Computed values

At the ωB97M-V//ωB97X-D3(BJ) level, OsO$_3$F$_2$⁻(g) → OsO$_2$F$_2$(g) + O⁻(g) (remark: not checked against measurements; far from the other functionals) shows a dissociation energy at 0 K of 5.75 eV. According to scalar-relativistic Hartree-Fock, a pair of neutral C and Lu atoms in vacuum (lowest electronic state found, relative to the separate atoms) (remark: not checked against measurements) has an interaction energy (0.5 Å apart) of 650.1 eV, an interaction energy (0.6 Å apart) of 363.1 eV, an interaction energy (0.7 Å apart) of 209.7 eV, an interaction energy (0.8 Å apart) of 121.6 eV, an interaction energy (0.9 Å apart) of 70.76 eV and an interaction energy (1 Å apart) of 41.64 eV. According to transition-state theory on r2SCAN+rVV10, the reaction O-H* + Hf(NMe2)4 → O-Hf(NMe2)3* + HNMe2 (Hf(NMe2)4 = tetrakis(dimethylamido)hafnium) at a full inhibitor layer of butylphosphonic acid (bound by BuPO3H2 + OH* → PC4H10O3* + H2O; 3.3 per nm²), less one molecule per cell, on amorphous HfO2 with 6.7 OH per nm² (1.19 nm² cell, gas at 10 Pa) (remark: not checked against measurements; one patch of a glass that a learned potential made; other bonds change too; with estimated vibrations) has a log10 of the net rate per site in s⁻¹, ignoring competing reactions (150 °C) of 4.1, a log10 of the net rate per site in s⁻¹, ignoring competing reactions (250 °C) of 3.2 and a log10 of the net rate per site in s⁻¹, ignoring competing reactions (350 °C) of 1.7. According to RPBE, the carbon-vacancy pair (C$_\text{S}$–V$_\text{S}$) in 2H-molybdenum disulphide (P6$_3$/mmc) (2H polytype, at the measured lattice, charge -2, C3v symmetry, local vibrational mode: the highest of 2, 2-fold degenerate) has a harmonic wavenumber of 696 cm-1. According to rev-vdW-DF2, Si$_2$H$_6$* dissociation to 2 SiH$_3$* on Mo(110) pre-covered with 5.3 Cl atoms/nm² (1.12 nm² cell) (remark: this method missed its lab check on clean surfaces' barriers; the layer rearranges into a higher form than its reference, and a lower one may exist) has a reverse activation barrier from the separately adsorbed products of 1.08 eV and an energy of the transition state relative to the gas-phase reactant of -2.21 eV. According to ωB97M-V//ωB97X-D3(BJ), gaseous Mn(allyl)2 (name: bis(allyl)manganese) (remark: a ground state's spin is unsure) has a Mn 3d share of the extra electron's orbital in the relaxed anion of 55 %, a C 2p share of the extra electron's orbital in the relaxed anion of 29 %, a Mn 4s share of the extra electron's orbital in the relaxed anion of 12 % and a root-mean-square radius of the extra electron's orbital in the relaxed anion of 1.8 Å. At the ωB97X-D3(BJ) level, gaseous Ge(NMe2)2⁻ (doublet, anion of: bis(dimethylamido)germanium) shows a zero-point energy of 4.406 eV. According to ωB97M-V/SMD//B3LYP-D4, the first intermediate in the aqueous oxidation of the Si-Sb bond of SiH2(OH)-SbH2 (a cluster model of antimony-doped silicon) by peracetic acid (3 further explicit waters, etchant at 1 mol/L, multistep oxidation; at this point: with the bond whole after the oxidant has split) has a Si-Sb Wiberg bond order (bond to the leaving group) of 0.78, an intrinsic atomic orbital charge on the central Si of 0.99 e and an intrinsic atomic orbital charge on the leaving Sb of 1.20 e. At the rev-vdW-DF2 level, an adlayer of AlF on Al/Rh-terminated RhAl(110) (1.01 nm² cell) (remark: the surface itself rearranges) shows a work function (8.9 per nm²) of 4.29 eV and a mean Bader charge per adsorbate (8.9 per nm²) of 0.73 e. At the r2SCAN-D4//ωB97X-D3(BJ) level, the gas-phase dissociative ionization e⁻ + SiF3(NHtBu) → SiF3 + NHtBu⁺ (rearranged) + 2 e⁻ (remark: not checked against measurements) shows a thermochemical threshold energy at 0 K of 9.59 eV. According to r2SCAN+rVV10, pseudomorphic osmium on TiN(111) with a complete oxygen monolayer in the next nitrogen sites (remark: this method missed its lab check on wetting; an idealized termination) has an energy per atom to add monolayer 1 from the unstrained bulk metal (negative if it wets) of 3.61 eV, an energy per atom to add monolayer 2 from the unstrained bulk metal of -0.35 eV, an energy per atom to add monolayer 3 from the unstrained bulk metal of 0.35 eV, a change in surface energy from the first monolayer, against the bulk metal of 7.49 J/m² and a binding energy per atom of the first monolayer against free atoms (positive if bound) of 4.95 eV. At the rev-vdW-DF2 on r2SCAN+rVV10 geometries level, one CO2 molecule in phosphosilicate glass with one P to eight Si (modelled as Si32P4O74) (at one cell's lowest site, centred 2.7 Å from the nearest atom of the undisturbed glass, closest contact C to O 2.86 Å) (remark: not checked against measurements; the glass is a bond-switching model; bonds of the glass change) shows a solution energy (from the free gas, negative if bound) of -0.32 eV.